Task: estimate the rev-vdW-DF2 result for trigonal S₅Se₂Sn₄Te (P3m1) (-2.25% [112̄0] uniaxial strain, lateral dimensions fixed).
Answer: density of states within about 0.4 eV of the Fermi level 0.195 states/eV per atom, energy relative to the unstrained cell 4.010 meV/atom and uniaxial stress, positive in tension -2.303 GPa

Task: estimate the DFT (LDA) result for HfPd9Ga2 (P4/mmm) (on the lattice of HfPd9Sn2).
Answer: density of states within about 0.4 eV of the Fermi level 0.637 states/eV per atom

Q: What does DFT-PBEsol give for orthorhombic Cu₃F₈Se (C222) (at the lattice parameters of Cu₃TeF₈)?
A: The density of states within about 0.4 eV of the Fermi level is 0.482 states/eV per atom, the spin polarisation near the Fermi level is -63.66 % and the largest spin moment on one atom is 0.342 μB.

Q: What does DFT-HSE06 give for W3MoCu2Al10 (P4/mmm) (-0.5% biaxial strain in the (001) plane) (remark: doubtful: the average over energy may be far from the value at the Fermi level itself, and can even change the other way)?
A: The density of states within about 0.4 eV of the Fermi level is 0.076 states/eV per atom.

Q: What does DFT-r2SCAN give for tetragonal CoLiPbZr (P4/nmm)?
A: The density of states within about 0.4 eV of the Fermi level is 0.681 states/eV per atom.

Task: estimate the DFT-r2SCAN result for Pd3Au2Al (Cmmm) (-3% biaxial strain in the (001) plane, other dimensions held).
Answer: density of states within about 0.4 eV of the Fermi level 0.272 states/eV per atom, energy relative to the unstrained cell 33.56 meV/atom and mean in-plane stress, positive in tension -12.46 GPa

Q: What does TM give for Fe3B (Pnma)?
A: The density of states within about 0.4 eV of the Fermi level is 0.821 states/eV per atom, the spin polarisation near the Fermi level is -10.93 % and the largest spin moment on one atom is 2.239 μB.

Task: estimate the DFT-HSE06 result for monoclinic RhRu₅ (C2/m) (+1.2% biaxial strain parallel to (001)).
Answer: density of states within about 0.4 eV of the Fermi level 0.721 states/eV per atom

Q: What does MGGAC give for trigonal Se₁₀TiW₄ (P3̄m1)?
A: The density of states within about 0.4 eV of the Fermi level is 0.434 states/eV per atom.

Q: What does DFT-r2SCAN give for monoclinic HfNbSi₂TaW (Cm)?
A: The density of states within about 0.4 eV of the Fermi level is 0.586 states/eV per atom.

Q: What does DFT-HSE06 give for trigonal Al₂IrNi₃Ru₆ (P3m1)?
A: The density of states within about 0.4 eV of the Fermi level is 0.819 states/eV per atom.

Task: estimate the DFT-PBEsol result for rhombohedral CrGaIrRu (R3m) (+2% strain applied along the [11̄00] axis) (remark: doubtful: the average over energy may be far from the value at the Fermi level itself, and can even change the other way).
Answer: density of states within about 0.4 eV of the Fermi level 0.531 states/eV per atom